First-principles data

- RuCl2(CO)3 adsorbed on the Ru(0001) surface precovered with 11.8 × 10^14 Si atoms/cm², 1.02 nm² cell: rev-vdW-DF2 (remark: the surface itself rearranges; an adsorbed state may be short-lived; it may split as it lands; the layer has a lower arrangement that the search missed) closest Ru(ads)–Si(surf) contact 2.50 Å, closest C(ads)–Si(surf) contact 2.05 Å, closest Cl(ads)–Si(surf) contact 2.14 Å, largest Ru-C bond length inside the adsorbate 2.00 Å, largest C-O bond length inside the adsorbate 1.19 Å, largest Ru-Cl bond length inside the adsorbate 2.75 Å